First-principles data

[optB86b-vdW] orthorhombic GaIn2AlTe3Se (Immm) (remark: doubtful: it includes the strain energy of another functional's geometry): heat of formation = -0.28 eV/atom
[DFT-PBEsol] alpha-PbO2-type GeO2 (Pbcn), (100) surface, 8.6 Å film: ionization energy = 8.41 eV
[PBE0@PBE] trigonal Tl3As5O9 (P31m): calculated energy gap = 4.56 eV
[r²SCAN+D3(BJ)] rhombohedral Hf3S5Se (R3): lattice parameter a = 6.304 Å, cell parameter along the c axis = 17.83 Å, ρ_calc = 6.289 g cm⁻³, average nearest-neighbor distance = 2.546 Å, mean spacing of neighbouring layers = 5.944 Å
[DFT-PBEsol] CoPdNi (I4mm): calculated energy gap = 0.00 eV
[DFT-PBEsol] rhombohedral AlInCaO4 (R3m), (11-20) face, 5.1 Å slab: EA = 3.36 eV
[vdW-DF-cx] NaLiNb2O6 (R3): calculated maximum bandgap in the neighbourhood of the Fermi energy = 3.074 eV, calculated energy separation between the highest filled and lowest empty states = 3.074 eV
[DFT-PBE] LiNbO3-type lithium tantalate, (11-20) face, 7.8 Å slab: E_surf = 1.27 J m⁻²
[DFT (r2SCAN)] orthorhombic WGeSi (Cmcm), (001) face, 9.3 Å slab: electronic DOS in a window of about ±0.2 eV centered on the Fermi energy = 0.514 states/eV per atom
[SevenNet-0 (machine-learned potential)] orthorhombic Sn3GeO8 (Pmmm), neutral Sn vacancy (site 1 of 3), 24-atom simulation cell, with respect to the elemental phases: ΔE_f = 11.21 eV
[DFT (r2SCAN)] trigonal SnSi3 (P3m1), (11-20) face, 8.0 Å thick hydrogen-passivated film: centre-to-centre vertical distance between the film's highest and lowest atoms other than hydrogen = 6.317 Å, shortest distance between non-H atoms = 2.358 Å
[PET-OMAD-S (machine-learned potential)] tetragonal ZrP2S6 (P42/m): heat of formation = -0.72 eV/atom